DFT results

Calculations on a cluster of 2 In atoms on the bare GaAs(110) surface (most stable of the structures adsorbed flat) with r2SCAN+rVV10 (remark: the flat form isn't level) yield a shortest In-In distance in the cluster of 3.57 Å, a d_min to surface Ga of 2.77 Å, a qB(cluster) of 0.77 e, a net Hirshfeld spin moment of the cluster of 0.0 μB and a metal–support adhesion energy of the whole cluster, with the free cluster held in its adsorbed shape (positive if bound) of 3.21 eV.